DFT results

We ran DFT-r2SCAN on Ge2HgLa2 (space group P4/mbm) and found that its electronic density of states at the Fermi level N(E_F) is 0.51 per eV per atom.
When Y2Te3 (yttrium(III) telluride) (space group P-1) is calculated with r2SCAN+rVV10, the computed minimum vertical gap between the valence and conduction bands is 1.71 eV and the computed band gap with SOC is 0.77 eV.
We ran DFT-r2SCAN on Co6W7 (space group R-3m) and found that its imaginary dielectric function ε_2 (interband only) at 0.5 eV is 116, its imaginary dielectric function ε_2 (interband only) at 0.75 eV is 85, its imaginary dielectric function ε_2 (interband only) at 1 eV is 61, its imaginary dielectric function ε_2 (interband only) at 1.25 eV is 59, its imaginary dielectric function ε_2 (interband only) at 1.5 eV is 50 and its imaginary dielectric function ε_2 (interband only) at 2 eV is 31.
We ran r2SCAN+U on NpO12Tl2U3 (space group R-3m) and found that its formation energy per atom is -2.84 eV atom⁻¹.
When thiourea phase I (CH4N2S) is calculated with r2SCAN+rVV10, the nearest-neighbour H–N distance is 1.01 angstrom, the nearest-neighbour C–N distance is 1.33 angstrom and the nearest-neighbour C–S distance is 1.71 angstrom.
We ran DFT-r2SCAN on MnRu3Ta2 (space group P4/mmm) and found that its C11 is 361 GPa, its C12 is 195 GPa, its C13 is 121 GPa, its C33 is 340 GPa, its C44 is 101 GPa and its C66 is 123 GPa.
When Br5LiNpRb (space group C2/c) is calculated with r2SCAN+U, the nearest-neighbour Li–Br distance is 2.52 angstrom, the nearest-neighbour Np–Br distance is 2.90 angstrom and the nearest-neighbour Rb–Br distance is 3.43 angstrom.
We ran r2SCAN+rVV10 on BaCl6RbY (space group P-31c) and found that its number of electrons in occupied 4p states per Rb atom is 6.0, its DOS-weighted average of E − E_VBM over occupied Rb 4p states is -8.15 eV, its number of electrons in occupied 5p states per Ba atom is 6.0, its DOS-weighted average of E − E_VBM over occupied Ba 5p states is -10.34 eV, its number of electrons in occupied 4d states per Y atom is 1.6 and its number of electrons in occupied 3p states per Cl atom is 5.6.